Crystal & Symmetry & Case & Theory & Result \\
\hline
alpha-Al2O3 & R-3c & Mg on Al's site next to N on O's site, charge +1, spin 1/2, about C1 symmetry & PBEsol on HSE06 geometries & summed spin population Σρ(Al) 0.02 electrons; summed spin population Σρ(Mg) 0.01 electrons; summed spin population Σρ(N) 0.65 electrons; summed spin population Σρ(O) 0.32 electrons \\
wurtzite aluminum nitride & #186 & Zr–O defect pair (Zr$_\text{Al}$–O$_\text{N}$), Q = -1, S = 1/2, point group ~Cs & r2SCAN on HSE06 geometries & summed spin population Σρ(Al) 0.26 electrons; summed spin population Σρ(N) 0.25 electrons; summed spin population Σρ(O) 0.01 electrons; summed spin population Σρ(Zr) 0.49 electrons \\